Within DFT-r2SCAN, an O atom (bonded to 2 Ga and 1 Zn; 1.90 Å from the defect) at interstitial H (charge -1; as a hydroxyl; nearest metals Ga at 2.3 Å, Ga at 2.3 Å, Zn at 3.0 Å, Ga at 3.0 Å and Ga at 3.1 Å) in amorphous Ga-Zn oxide (Ga:Zn = 5:1) (remark: such values missed their lab check; a learned potential made the glass; the structure isn't a minimum in HSE06; metals trap two of the electrons) is found to have a ¹⁷O QCC (C_Q) of 6.24 MHz and an EFG asymmetry parameter η of 0.25.
Within HSE06 on r²SCAN geometries, an O atom (bonded to 1 In, 1 Ga and 2 Zn; 3.29 Å from the defect) at an O vacancy with one H 3.7 Å away (charge -1; as H on metal; the missing O was bonded to 1 In, 1 Ga and 2 Zn; the metals nearest to the vacant site are Ga at 1.2 Å, Ga at 1.7 Å, Ga at 2.8 Å, Zn at 3.0 Å and In at 3.3 Å) in amorphous InGaZnO4 (cooled at 3 K/ps) (remark: such values missed their lab check; a learned potential made the glass; it may ionize in a larger cell; metals trap two of the electrons, and in HSE06 such forms are almost never as stable as charge +1; the sign means little, as η is near 1) is found to have a ¹⁷O QCC (C_Q) of -3.20 MHz.
An O atom (bonded to 2 Ga and 1 Zn; to 2 Ga and 2 Zn without the defect; 2.86 Å from the defect) at an O vacancy holding two H (charge 0; as two H on metals; the missing O was bonded to 2 Ga and 1 Zn; nearest metals Ga at 1.7 Å, Ga at 2.9 Å, Ga at 3.1 Å, Zn at 3.6 Å and Ga at 3.7 Å) in amorphous Ga-Zn-O with Ga:Zn = 1:1 was studied in DFT-r2SCAN (remark: such values missed their lab check; a learned potential made the glass; includes a lasting rearrangement of the glass), where its ¹⁷O QCC (C_Q) equals -2.83 MHz and its EFG asymmetry parameter η equals 0.89.
Within HSE06 on r²SCAN geometries, an O atom (bonded to 2 In and 2 Zn; 3.37 Å from the defect) at interstitial H (charge +1; as a hydroxyl; nearest metals Zn at 2.3 Å, In at 2.6 Å, In at 2.7 Å, In at 2.7 Å and In at 2.8 Å) in amorphous In-Zn-O with In:Zn = 2:1 (remark: such values missed their lab check; a learned potential made the glass; the structure isn't a minimum in HSE06) is found to have a ¹⁷O QCC (C_Q) of -2.22 MHz.
An O atom (bonded to 1 Ga and 2 Zn; 2.98 Å from the defect) at an O vacancy holding one H (charge -1; as H on metal; the missing O was bonded to 1 Ga and 3 Zn; nearest metals Ga at 1.6 Å, Zn at 1.8 Å, Zn at 2.1 Å, Zn at 2.7 Å and Ga at 3.2 Å) in amorphous Ga-Zn oxide (Ga:Zn = 1:5) was studied in HSE06 on r²SCAN geometries (remark: such values missed their lab check; a learned potential made the glass; metals trap two of the electrons, and in HSE06 such forms are almost never as stable as charge +1), where its ¹⁷O QCC (C_Q) equals 4.99 MHz.
An O atom (bonded to 1 Ga and 2 Zn at 1.82 to 1.93 Å) in amorphous In-Ga-Zn-O (In:Ga:Zn = 2:1:3) (undefected host, quenched structure no. 5) was studied in LAK on r²SCAN geometries (remark: such values missed their lab check; a learned potential made the glass), where its ¹⁷O QCC (C_Q) equals 4.44 MHz.
Within DFT-r2SCAN, an O atom (bonded to 2 In and 1 Ga; 2.82 Å from the defect) at interstitial H (charge -1; as H on metal; nearest metals Ga at 1.6 Å, In at 2.3 Å, In at 3.0 Å, Ga at 3.4 Å and In at 3.5 Å) in amorphous In-Ga-O with In:Ga = 3:1 (remark: such values missed their lab check; a learned potential made the glass; usually not the lowest form at this charge; includes a lasting rearrangement of the glass) is found to have a ¹⁷O QCC (C_Q) of 5.15 MHz and an EFG asymmetry parameter η of 0.50.
Within LAK on r²SCAN geometries, an O atom (bonded to 3 In and 1 Zn; to 4 In without the defect; 1.46 Å from the defect) at an O vacancy with one H 3.7 Å away (charge +1; as H on metal; the missing O was bonded to 3 In and 1 Zn; the metals nearest to the vacant site are Zn at 1.6 Å, In at 2.1 Å, In at 2.6 Å, Zn at 3.0 Å and In at 3.0 Å) in amorphous In-Ga-Zn oxide (In:Ga:Zn = 5:1:3) (remark: such values missed their lab check; a learned potential made the glass; the sign means little, as η is near 1) is found to have a ¹⁷O QCC (C_Q) of 2.83 MHz.
Within LAK on r²SCAN geometries, an O atom (bonded to 1 In and 2 Ga; to 2 In and 2 Ga without the defect; 2.09 Å from the defect) at interstitial H (charge -1; as a hydroxyl; nearest metals Ga at 2.5 Å, In at 2.6 Å, In at 2.7 Å, Ga at 2.8 Å and In at 3.5 Å) in amorphous In-Ga-O with In:Ga = 2:1 (remark: such values missed their lab check; a learned potential made the glass; it may ionize in a larger cell; metals trap two of the electrons, and in HSE06 such forms are almost never as stable as charge +1) is found to have a ¹⁷O QCC (C_Q) of -4.06 MHz.
Within HSE06 on r²SCAN geometries, an O atom (bonded to 3 In; 2.70 Å from the defect) at interstitial H (charge +1; as a hydroxyl; nearest metals In at 2.6 Å, In at 2.7 Å, In at 2.7 Å, In at 2.8 Å and In at 2.8 Å) in amorphous In-Zn oxide (In:Zn = 5:1) (remark: such values missed their lab check; a learned potential made the glass) is found to have a ¹⁷O QCC (C_Q) of 5.14 MHz.
An O atom (bonded to 2 In and 1 Ga; 2.46 Å from the defect) at an O vacancy holding one H (charge -1; as H on metal; the missing O was bonded to 3 In; nearest metals In at 1.9 Å, In at 2.0 Å, In at 2.4 Å, In at 3.0 Å and Ga at 3.5 Å) in amorphous In-Ga-Zn-O (In:Ga:Zn = 3:2:1) was studied in DFT-r2SCAN (remark: such values missed their lab check; a learned potential made the glass; metals trap two of the electrons, and in HSE06 such forms are almost never as stable as charge +1), where its ¹⁷O QCC (C_Q) equals 5.95 MHz and its EFG asymmetry parameter η equals 0.06.
Within HSE06 on r²SCAN geometries, an O atom (bonded to 1 Ga and 3 Zn; 3.10 Å from the defect) at an O vacancy (charge +2; the missing O was bonded to 1 Ga and 2 Zn; nearest metals Zn at 2.3 Å, Zn at 2.4 Å, Ga at 2.5 Å, Zn at 2.9 Å and Ga at 3.0 Å) in amorphous In-Ga-Zn-O (In:Ga:Zn = 1:3:6) (remark: such values missed their lab check; a learned potential made the glass) is found to have a ¹⁷O QCC (C_Q) of -2.48 MHz.
Within LAK on r²SCAN geometries, an O atom (bonded to 1 In and 2 Ga; 3.81 Å from the defect) at an O vacancy holding one H (charge +1; as H on metal; the missing O was bonded to 1 In and 2 Ga; nearest metals Ga at 1.6 Å, In at 2.5 Å, Ga at 2.8 Å, Ga at 2.8 Å and In at 3.2 Å) in amorphous In-Ga-Zn oxide (In:Ga:Zn = 2:3:1) (remark: such values missed their lab check; a learned potential made the glass; includes a lasting rearrangement of the glass) is found to have a ¹⁷O QCC (C_Q) of 5.25 MHz.
Within r²SCAN with semicore states, an O atom (bonded to 3 In at 2.03 to 2.22 Å) in amorphous In-Ga-Zn-O (In:Ga:Zn = 1:4:1) (undefected host, quenched structure no. 4) (remark: such values missed their lab check; a learned potential made the glass) is found to have a ¹⁷O QCC (C_Q) of 3.83 MHz.
An O atom (bonded to 4 Zn; 3.37 Å from the defect) at an O vacancy (charge 0; the missing O was bonded to 1 In and 3 Zn; nearest metals Zn at 1.7 Å, Zn at 1.9 Å, Zn at 2.0 Å, In at 2.6 Å and Zn at 3.1 Å) in amorphous In-Zn-O with In:Zn = 1:5 was studied in LAK on r²SCAN geometries (remark: such values missed their lab check; a learned potential made the glass; it may ionize in a larger cell), where its ¹⁷O QCC (C_Q) equals -2.63 MHz.
Within HSE06 on r²SCAN geometries, an O atom (bonded to 2 In and 2 Ga; 3.66 Å from the defect) at interstitial H (charge +1; as a hydroxyl; nearest metals Ga at 2.5 Å, Ga at 2.7 Å, Ga at 2.7 Å, In at 2.7 Å and Ga at 3.3 Å) in amorphous In-Ga oxide (In:Ga = 1:2) (remark: such values missed their lab check; a learned potential made the glass) is found to have a ¹⁷O QCC (C_Q) of 4.82 MHz.